Computed values

amorphous phase of In-Ga-Zn-O with 2:1:3 cation stoichiometry, O atom (bonded to 3 In and 1 Zn; 3.72 Å from the defect) at interstitial H (charge -1; as a hydroxyl; nearest metals Zn at 2.3 Å, Zn at 2.4 Å, Zn at 2.5 Å, Zn at 2.6 Å and In at 2.8 Å) by r2SCAN meta-GGA (remark: such values missed their lab check; a learned potential made the glass; metals trap two of the electrons, and in HSE06 such forms are almost never as stable as charge +1; includes a lasting rearrangement of the glass) => oxygen-17 quadrupolar coupling C_Q -2.67 MHz, asymmetry η_Q of the quadrupole coupling tensor 0.53
HCl/In2O3(111) (bixbyite phase, coverage 10.1 nm⁻², clean starting surface), 1.78 nm² supercell by r2SCAN+rVV10 (remark: a rebuilt layer, which a real surface needn't reach; from a provisional projection) => pre-modification ⟨ICOHP(In–O)⟩ over unbroken backbonds of outward-displaced surface In coordinated by 4 added Cl -3.17 eV, average ICOHP(In–O) after modification over the back bonds that remain intact for a lifted surface In bound to 4 added Cl -3.30 eV
hydroxylated α-Al2O3(0001), with 5.1 terminal OH and 5.1 bridging OH per nm², etch step *Al + *OH + HCl(g) → *Al-Cl + H2O(g) (HCl turning OH into H2O), 1.37 nm² cell by transition-state theory on rev-vdW-DF2//r2SCAN+rVV10 (remark: not checked against measurements; a barrierless path may exist; a higher saddle may lie on the way; the products lie above the transition state; the saddle covers only a later part of the step) => base-10 logarithm of the rate constant k (s⁻¹) for crossing the activation barrier from the initial state of the reaction path at 25 °C 10.9, base-10 logarithm of the rate constant k (s⁻¹) for crossing the activation barrier from the initial state of the reaction path at 250 °C 11.6, base-10 logarithm of the rate constant k (s⁻¹) for crossing the activation barrier from the initial state of the reaction path at 600 °C 11.9
AlCp adsorbed on Al-terminated D023-ZrAl3(110) by r2SCAN+rVV10//rev-vdW-DF2 (remark: the same calculation in rev-vdW-DF2 missed its lab check) => formation energy (against AlCp(g)) -2.12 eV, energy of formation from Al(s), CH4(g) and H2(g) 5.63 eV
amorphous In-Ga oxide (In:Ga = 1:5), In atom (neighbours O at 2.15, 2.15, 2.18, 2.20, 2.26 and 2.41 Å; nearest metal Ga at 2.98 Å; 4.31 Å from the defect) at an O vacancy holding one H (charge 0; as H on metal; the missing O was bonded to 4 Ga; nearest metals Ga at 1.9 Å, Ga at 2.1 Å, Ga at 2.5 Å, Ga at 2.5 Å and Ga at 2.6 Å) by HSE06 on r2SCAN geometries (remark: not checked against measurements; a learned potential made the glass; it may ionize in a larger cell; this method's Ga and In couplings were 30 to 70% too small in two measured radicals; the isotropic part lacks core polarization; this form is never the stable one in HSE06) => isotropic ¹¹⁵In HFCC 175 MHz, weakest principal hyperfine coupling to the indium-115 nucleus 170 MHz, principal ¹¹⁵In hyperfine coupling constant of intermediate magnitude 171 MHz, principal value of A(¹¹⁵In) with the largest magnitude 183 MHz
am-Ga2O3, O atom (bonded to 3 Ga; 3.84 Å from the defect) at an O vacancy holding one H (charge +1; as H on metal; the missing O was bonded to 3 Ga; nearest metals Ga at 1.9 Å, Ga at 2.2 Å, Ga at 2.6 Å, Ga at 2.7 Å and Ga at 2.9 Å) by HSE06 on r2SCAN geometries (remark: such values missed their lab check; a learned potential made the glass) => oxygen-17 quadrupolar coupling C_Q 5.43 MHz
NbN (niobium nitride) (P-6m2, hexagonal), titanium diffusion via vacancies, Nb-substitutional, in a pair with V_Nb, rich limits at Δμ_i = 0 or zero vacancy formation energy, whichever is reached first, without other compounds by PBEsol on r2SCAN geometries (remark: the same calculation in r2SCAN missed its lab check; diffusion in real samples may be far faster) => Q with thermal equilibrium vacancies (Nb-rich limit) 6.57 eV, Q with thermal equilibrium vacancies (N-rich limit) 3.91 eV
clean Ta(110), surface Ta atom (bonded to 10 Ta, and to S of the adsorbate; level with the adsorbate-free surface's top heavy atom; one of 3 alike) beside reacted H2S (split into S (on Ta) and 2 × H (on Ta)), at a coverage of 0.81/nm² by RPBE ΔSCF on r2SCAN+rVV10 geometries (remark: other products may be lower) => BE(Ta 4f7/2) relative to the Fermi edge with single-line experimental calibration 21.93 eV, ΔBE(Ta 4f7/2) vs. the substrate peak 0.36 eV
α-cristobalite SiO2(101) slab with 4.9 single Si–OH groups per square nanometer of surface, reaction O-SiCl3* + H2O2 → O-SiCl2(OOH)* + HCl (co-reactant's ligand exchange; following O-H* + SiCl4 → O-SiCl3* + HCl; the grafted Si is bonded to one O of the surface), cell area 1.63 nm² by transition-state theory on r2SCAN+rVV10 (remark: this method missed its lab check on barriers) => base-10 logarithm of the forward reaction rate (s⁻¹ per vacant site) for the gaseous reactant at 1 Torr and 100 °C -1.5, base-10 logarithm of the forward reaction rate (s⁻¹ per vacant site) for the gaseous reactant at 1 Torr and 200 °C -1.3, base-10 logarithm of the forward reaction rate (s⁻¹ per vacant site) for the gaseous reactant at 1 Torr and 300 °C -1.1, base-10 logarithm of the forward reaction rate (s⁻¹ per vacant site) for the gaseous reactant at 1 Torr and 400 °C -0.9, log10(k/s⁻¹) from the adsorbed state at 100 °C 0.6, log10(k/s⁻¹) from the adsorbed state at 200 °C 2.7
Ru(10-10) with 6.5 Cl per nm² on its terrace, etch step *RuO2Cl + *Cl → RuO2Cl2(g) (the Ru is an adatom, and takes Cl from the terrace), 0.92 nm² cell by RPBE//r2SCAN+rVV10 (remark: not checked against measurements; a higher saddle may lie on the way; its electronic state is in doubt; r2SCAN+rVV10's magnetism here may be an artefact; the saddle may be that of another motion) => activation energy barrier 0.96 eV, overall activation energy with desorption included, taken as the largest climb from any state to a later one 2.95 eV
monoclinic HfO2(001) slab confined between the (001) faces of two Ti3AlC electrodes, Mg on Hf's site (2.9 Å into the monoclinic HfO2(001) from the electrode's outer plane; nearest its centre are Mg at 0.0 Å, O at 1.9 Å and O at 2.0 Å) in a stack by PBEsol on r2SCAN geometries (remark: atoms' shifts narrowly missed their lab check; one small model of the interface; the stack's own moments are left out) => defect-induced initial-state ΔE_B(O 1s) for one atom at a distance of 1.9 Å from the defect center -0.54 eV, defect-induced O 1s core-level binding energy shift (initial-state approximation, single atom at 2.0 Å from the defect centre, lower-valued of 2 groups there) -0.57 eV, defect-induced O 1s core-level binding energy shift (initial-state approximation, mean of 2 atoms at 2.0 Å from the defect centre, higher-valued of 2 groups there) -0.41 eV, defect-induced initial-state ΔE_B(O 1s) for one atom at a distance of 2.7 Å from the defect center -0.65 eV, defect-induced initial-state ΔE_B(O 1s) for one atom at a distance of 2.8 Å from the defect center -0.45 eV, defect-induced initial-state ΔE_B(Hf 4f) for one atom at a distance of 3.1 Å from the defect center -0.13 eV
monoclinic hafnium oxide, indium–scandium defect pair (In_Hf–Sc_Hf), charge -1, spin 1/2, about C1 symmetry, nucleus: O with 1 Hf at 2.10 Å, 1 Sc at 2.10 Å, 1 In at 2.40 Å and 1 O at 2.40 Å, with the most spin by HSE06 hybrid DFT (remark: a lower, rearranged state exists) => p-orbital spin population in the atom's PAW sphere 0.589 electrons
reaction Rh(CH2CHCHCH2)(Cp)* → Rh(CH2CHCHCH)(Cp)* + H* on Rh(111) precovered with 12.7 H per nm², supercell area of 1.57 nm² by harmonic transition-state theory on r2SCAN+rVV10//rev-vdW-DF2 (remark: the same calculation in rev-vdW-DF2 missed its lab check on clean surfaces' barriers; the slab's lower magnetic state isn't used; may be too fast, as any rise to the separated fragments isn't counted) => log10 of the unblocked reaction probability per gas-surface encounter at 300 °C (no blocking by the layer) 0.0
hexagonal La2O3 with a bare (0001) surface, surface O atom (bonded to 3 La, and to N of the adsorbate; 0.6 Å above the adsorbate-free surface's top heavy atom) beside reacted NF3 (split into NO (with O from the slab, on La and O) and 3 × F (on La)), at a coverage of 0.83/nm² by r2SCAN on r2SCAN+rVV10 geometries (remark: other products may be lower; a little less sure, as it converged slowly) => net Bader charge of the core-ionized oxygen atom, core-hole charge included -0.49 e
interfacial Ge dangling bond (Si₂Ge back-bonds) at SiO2 on unstrained Si0.75Ge0.25(001), 0.9 Å into the Si0.75Ge0.25 from interface 1, total charge 0, reaction: Ge• + HF → Ge-F + H by r2SCAN+rVV10 (remark: one path at one site in one model; the released atom ends up bonded, not free; not checked against measurements) => E_IS relative to neutral DB + HF(g) -0.36 eV, transition-state energy relative to the isolated neutral dangling bond and gas-phase HF 0.88 eV
Si(100)-(2×1) with the dangling bond of every dimer atom saturated by one H, Sb atom (in Cl2Sb; bonded to 2 Cl, and to Si of the surface) of the adsorbed product of the step Si-H* + SbCl3 → Si-SbCl2* + HCl, at a coverage of 0.85/nm² by r2SCAN ΔSCF on r2SCAN+rVV10 geometries (remark: its lab check passed, but had no case like this; its calibration, in a metal, may not carry over; the product may have lower forms; less sure, as electrons probably drifted into a level that the hole pulls down) => Sb 3d5/2 core ionization energy (relative to the vacuum level of the surface with no adsorbate, calibrated using one experimental peak) 534.63 eV
MoSi2 (molybdenum disilicide) (I4/mmm, tetragonal), native silicon interstitial by r2SCAN + transition-state theory with r2SCAN vibrations (remark: this method missed its lab check on diffusion in compounds) => log10 of the basal-plane defect diffusion coefficient in cm²/s at 300 °C -5.6
Cu (copper) (Fm-3m, cubic), ordered Au-for-Cu substitution (1 per 16 Cu sites), neutral Cu15Au cell with Im-3m symmetry, [110] tension, lateral contraction and shears free to relax by r2SCAN meta-GGA => strain perpendicular to both the pulling direction and [001] at 10% axial extension 2.4 %
MoO2(acac)2 adsorbed on Mo(110) precovered with 14.3 Al per nm², 1.75 nm² cell, acac: acetylacetonate by rev-vdW-DF2 => Mo–C bond length in the adsorbate 2.15 Å
amorphous ZrO2 on amorphous Al2O3, O atom (bonded to 3 Al at 1.76 to 1.90 Å; 2.8 Å from the defect's centre; 2.7 Å into the amorphous Al2O3 from the interface) at an O vacancy (charge +2; 4.2 Å into the amorphous Al2O3 from the interface) in a stack by r2SCAN ΔSCF on HSE06 geometries (remark: atoms' shifts narrowly missed their lab check; one small model of the interface; includes a wider rearrangement of the stack) => O 1s chemical shift relative to the same atom in the absence of the defect 0.93 eV
hydroxylated wurtzite ZnO(0001), with 5.6 bridging OH per nm², ordered monolayer of the aminosilane C12H29NSi (O-H* + R-SiMe2(NMe2) → O-SiMe2R* + HNMe2, R = octyl), coverage 2.77 molecules nm⁻², 1 per surface cell by optB88-vdW on rev-vdW-DF2 geometries (remark: not checked against measurements; the polar slab has an unscreened field) => per-molecule reaction energy ΔE_r (from the uncoated surface and gaseous reactant, ΔE_r < 0 favorable) -1.68 eV
cubic boron arsenide, iron in an interstitial position, +1 charge state with 3 unpaired e⁻, excluding scattering by free carriers by HSE06 (partly with r2SCAN force constants) + T-matrix and Boltzmann transport (remark: the same calculation in r2SCAN missed its lab check on dopants that give free carriers; leaves out scattering by the defect's spin or reorientation; rough, as its electronic state depends on the k-points) => threshold defect concentration (10% decrease in lattice thermal conductivity κ_lat, 300 K) 3.3e+17 cm⁻³, threshold defect concentration (50% decrease in lattice thermal conductivity κ_lat, 300 K) 3.5e+18 cm⁻³
4H-silicon carbide, boron–carbon defect pair (B_Si–C_Si), 4H polytype, charge 0, C1 symmetry, local vibrational mode: the 5th highest of 5 found about its light atoms, mainly a stretch of C-C, in a phonon gap by r2SCAN meta-GGA (remark: further local modes may be missing) => proportion of the vibrational mode's kinetic energy localised on the carbon neighbour with the greater share among the 2 at 1.69 Å from the defect's carbon 0.46, mode localisation by kinetic energy fraction on the more weakly participating of 2 C neighbours 1.69 Å from the defect's C 0.15, KE(defect C)/KE(mode) 0.10
amorphous phase of In-Ga-Zn-O with 10:1:1 cation stoichiometry, H atom (neighbours In at 1.74 Å (which has 4 O); nearest O at 2.74 and 2.76 Å) at an O vacancy holding one H (charge -1; as H on metal; the missing O was bonded to 4 In; nearest metals In at 2.0 Å, In at 2.0 Å, In at 2.5 Å, In at 2.5 Å and Zn at 3.4 Å) by r2SCAN meta-GGA (remark: such values missed their lab check, which had only other elements; a learned potential made the glass; it may ionize in a larger cell; metals trap two of the electrons, and in HSE06 such forms are almost never as stable as charge +1) => ²H QCC (C_Q) 0.058 MHz, asymmetry η_Q of the quadrupole coupling tensor 0.07